Computed values

r2SCAN (VASP, on a learned potential's structure) run on Si hopping via Si(III)–O–Si(IV) at the boundary between Si(110) and SiO₂ strained by -0.1% (structure A, crossing 1 with a 125° Si–O–Si angle) finished: formation energy E_f relative to the atom in bulk crystalline Si = 3.17 eV, reaction energy of the hop = 0.268 eV, E_mig = 0.363 eV